Calculated properties

NaLi2IBr2 [Cmc21] by r2SCAN+rVV10 => hole effective mass along c 2.5 m_e, hole mass along the b-axis 4.8 m_e, mh* (∥ a) 5.2 m_e
NaGeAs₃ [P2₁/m] by r2SCAN+rVV10 => mh* (⊥ bc plane) 0.20 m_e, hole mass along the b-axis 1.3 m_e, hole effective mass along c 1.7 m_e
LiTlSn2Br6 [R3] by r2SCAN+rVV10 => m* of holes parallel to the (001) plane 0.45 m_e, hole effective mass along c 0.43 m_e
VMnF₅ [C2/c] by r2SCAN+U => hole effective mass along c 2.5 m_e, mh* (⊥ bc plane) 10 m_e
β-krypton(II) fluoride by r2SCAN+rVV10 => m* of holes parallel to the (001) plane 3.4 m_e, hole effective mass along c 1.3 m_e
C₇H₆BNO₂ [Fdd2] by r2SCAN+rVV10 => hole effective mass along c 26 m_e, mh* (∥ a) 44 m_e
Er₂O₂CN₂ [P3̄m1] by r2SCAN => m* of holes parallel to the (001) plane 2.6 m_e, hole effective mass along c 3.7 m_e
SrGeAs₂O₈ [C2/m] by r2SCAN => hole mass along the b-axis 1.2 m_e, hole effective mass mh* at 15° to the [101̄] axis 1.9 m_e, hole effective mass mh* at 10° to the [101] axis 25 m_e
YLa₃Se₆ [P2₁/c] by r2SCAN+rVV10 => hole effective mass at 6° from the c* axis 0.30 m_e, effective mass of holes at 6° to the a-axis 1.6 m_e, hole mass along the b-axis 2.1 m_e
Rh₂MgO₄ [Pnma] by r2SCAN => mh* (∥ a) 5.3 m_e, hole mass along the b-axis 7.5 m_e, hole effective mass along c 16 m_e
beta-iron tetraphosphide [C2/c] by r2SCAN => hole effective mass along c 0.42 m_e, mh* (∥ a) 2.2 m_e, hole mass along the b-axis 4.7 m_e
Rh₂NiK₂O₆ [C2/m] by r2SCAN+U => effective mass of holes at 3° to the a-axis 2.1 m_e, hole mass along the b-axis 3.0 m_e, hole effective mass at 3° from the c* axis 37 m_e
MnHgBaBr₄ [P2₁/m] by r2SCAN+U+rVV10 => hole effective mass along c 2.0 m_e, hole mass along the b-axis 3.4 m_e, mh* (⊥ bc plane) 25 m_e
CeTlS₂ [R3̄m] by r2SCAN+rVV10 => m* of holes parallel to the (001) plane 22 m_e
CdI [P3̄m1] by r2SCAN+rVV10 => m* of holes parallel to the (001) plane 5.1 m_e, hole effective mass along c 0.26 m_e
SnEr₃Li₃S₈ [R3̄m] by r2SCAN => m* of holes parallel to the (001) plane 2.0 m_e, hole effective mass along c 0.51 m_e
Mn2FeF6 [P42/mnm] by r2SCAN+U => m* of holes parallel to the (001) plane 13 m_e
monoclinic ferric orthophosphate by r2SCAN+U => hole mass along the b-axis 5.6 m_e, hole effective mass at 24° from the a* axis 11 m_e, hole effective mass mh* at 2° to the [101̄] axis 19 m_e
AgYGe₂S₆ [C2/c] by r2SCAN => effective mass of holes at 18° to the a-axis 1.3 m_e, hole mass along the b-axis 3.2 m_e, hole effective mass at 18° from the c* axis 3.5 m_e
Dion–Jacobson Ta₃Ba₂CsO₁₀ by r2SCAN => m* of holes parallel to the (001) plane 1.3 m_e
Mn₂CaSrO₆ [Cmmm] by r2SCAN+U => hole effective mass along c 0.87 m_e, mh* (∥ a) 1.9 m_e, hole mass along the b-axis 3.6 m_e
NpCs₂I₂Br₄ [I4/mmm] by r2SCAN+rVV10 => m* of holes parallel to the (001) plane 3.1 m_e, hole effective mass along c 2.9 m_e
MoSrBa₂O₆ [I4/m] by r2SCAN => m* of holes parallel to the (001) plane 4.0 m_e, hole effective mass along c 9.8 m_e
Bi2O2(SO4) [C2/c] by r2SCAN => effective mass of holes at 2° to the c-axis 1.3 m_e, hole mass along the b-axis 1.6 m_e, hole effective mass at 2° from the a* axis 3.9 m_e
Eu₆SeO₁₂ [R3̄] by r2SCAN => m* of holes parallel to the (001) plane 17 m_e, hole effective mass along c 3.8 m_e
Rb₂Te₃ [Immm] by r2SCAN+rVV10 => hole mass along the b-axis 0.89 m_e, mh* (∥ a) 0.96 m_e, hole effective mass along c 11 m_e
ScAgBaTe₃ [Cmcm] by r2SCAN+rVV10 => mh* (∥ a) 0.20 m_e, hole effective mass along c 0.59 m_e, hole mass along the b-axis 0.86 m_e
C₁₄H₁₈O₁₂S₂Zn [P1̄] by r2SCAN+rVV10 => effective mass of holes at 12° to the a-axis 2.3 m_e, hole effective mass at 12° from the normal to the ac plane 4.1 m_e
sodium aluminum iodide [Pnma] by r2SCAN+rVV10 => hole effective mass along c 1.4 m_e, hole mass along the b-axis 2.0 m_e, mh* (∥ a) 6.1 m_e
Ba2V(BO3)2 [C2/m] by r2SCAN+U => effective mass of holes at 4° to the a-axis 4.0 m_e, hole mass along the b-axis 11 m_e, hole effective mass at 4° from the c* axis 25 m_e
V₂NdRb₃O₈ [P3̄m1] by r2SCAN => m* of holes parallel to the (001) plane 4.8 m_e, hole effective mass along c 4.6 m_e
K₄As₂Se₅ [P2₁/c] by r2SCAN+rVV10 => hole mass along the b-axis 1.4 m_e, effective mass of holes at 12° to the c-axis 2.2 m_e, hole effective mass at 12° from the a* axis 11 m_e